First-principles data

[DFT (PBEsol)] Sc3Pd2Cu in P-3m1, (10-10) surface, 4.0 Å film: electron work function = 3.19 eV
[OFR2] Ir5Rh4 in Immm, (001) surface, 22.8 Å film: electron work function = 5.39 eV
[DFT (LDA)] SrPdZnGe2 in I-4m2, (100) surface, 8.5 Å film: electron work function = 4.04 eV
[r2SCAN+D3(BJ)] Pd2AgSn4 in R-3m, (10-11) surface, 7.5 Å film: electron work function = 4.35 eV
[MVS] RuNb2Ta2 in I4/mmm, (101)-oriented surface, t_film = 9.4 Å: electron work function = 3.39 eV
[DFT (PBEsol)] Zn5Ir4, (110) slab, ~11 Å slab cut parallel to {100} of the cubic parent structure, with Ga occupying the outermost Zn sites: electron work function = 5.07 eV
[DFT (LDA)] Cu5Co2 in Immm, (100)-oriented surface, t_film = 4.9 Å: electron work function = 4.42 eV
[vdW-DF2] Ti4Pt5Zn in P4/mmm, (101) surface, 11.1 Å film: electron work function = 4.61 eV